Simulation summary

PBEsol run on CsAcF4 [P4/mmm], +1% uniaxial strain along [001] finished: low-frequency dielectric constant = 7.8
HISS run on RbBrF2 [R-3m], (0001)-plane biaxial strain: -0.75% finished: calculated energy gap = 5.48 eV
PET-MAD-S 1.6 (machine-learned potential) run on Hg2Tl4ClF3 [C222] finished: frequency of the highest optical mode at Γ in the computed cell = 239.9 cm^-1
SevenNet-l3i5+D3(BJ) (machine-learned potential) run on 2H-tungsten diselenide, [1-100], [11-20] shear strain component = +6.75% finished: energy relative to the unstrained structure = 11.87 meV per atom, shear component of the stress tensor = 2.814 GPa
HSE03 run on MgRhCuSn [F-43m] finished: calculated energy gap = 0.00 eV
HSE06 run on CaAl2As2 [R-3m], in the CaIn2As2 lattice finished: calculated minimum direct band gap = 0.627 eV
PBEsol+U run on Cu2Ga2O5 [R3m] finished: net magnetic moment μ = 0.22 μB/atom
LDA (VWN) run on ScNiCu [Cmcm] finished: D(E) averaged from about 0.2 eV below to about 0.2 eV above E_F = 0.720 states/eV per atom
GFN1-xTB (tight binding) run on wurtzite Si0.5Ge0.5, under 3 GPa finished: cell volume per atom = 22.4 Å3/atom
HSE06 run on La2RhZnC [P4/mmm] finished: single-crystal elastic constant C33 = 301.2 GPa, single-crystal elastic constant C44 = 30.97 GPa, Poisson's ratio (Hill) = 0.303, longitudinal wave speed c_L in a polycrystal = 4.595 km s⁻¹, S-wave velocity of the polycrystalline material = 2.443 km s⁻¹, θ_D^el = 289.3 K
LDA run on Ag2Cu3 [R-3m] finished: cell volume per atom = 14.0 Å3/atom
PBEsol run on SnGe3SeTe3 [R3m] finished: hole conductivity effective mass (directional harmonic mean) = 0.980 m0